Computed values

compound; case; functional; remark; result
pristine Ru(0001); "reaction CoCp(CO)2 → Co(C5H5)(CO)* + CO* (CoCp(CO)2 = dicarbonyl(cyclopentadienyl)cobalt) at a full inhibitor layer of aniline (bound by aniline → C6H6N* + ½ H2; 1.9 per nm²), 1.57 nm² surface unit cell"; r2SCAN+rVV10; -; "q_Bader of the reacting Co atom at the transition state 0.64 e; q_Bader of the reacting C atom at the transition state 0.34 e"
amorphous Si2N2O with 1.7 NH2, 3.4 OH and 3.4 NH per nm²; reaction O-H* + HfCp(NMe2)3 → O-Hf(C5H5)(NMe2)2* + HNMe2 (HfCp(NMe2)3 = (cyclopentadienyl)tris(dimethylamido)hafnium), 1.18 nm² cell, gas at 10 Pa; transition-state theory on r2SCAN+rVV10; "this method missed its lab check on sticking probabilities; its edge-sharing tetrahedra may be unusually reactive; one patch of a glass that a learned potential made; the slab has a lower form"; "log₁₀ of the net reaction rate per surface site (s⁻¹) at 150 °C, side reactions ignored 4.1; log₁₀ of the net reaction rate per surface site (s⁻¹) at 250 °C, side reactions ignored 4.1; log₁₀ of the net reaction rate per surface site (s⁻¹) at 350 °C, side reactions ignored 3.8; log₁₀ of the net reaction rate per surface site (s⁻¹) at 450 °C, side reactions ignored 3.1"
a-InGaO (In:Ga = 2:1); O atom (bonded to 4 In at 2.13 to 2.28 Å), melt-quench model no. 1, without defects; LAK on r2SCAN geometries; "such values missed their lab check; a learned potential made the glass"; C_Q(¹⁷O) -2.65 MHz
the gas-phase ion-pair formation e⁻ + ZrCl4(thf) → ZrCl4⁻ + THF⁺ + e⁻; thf: tetrahydrofuran; ωB97M-V//ωB97X-D3(BJ); not checked against measurements; thermodynamic threshold energy at 0 K 8.51 eV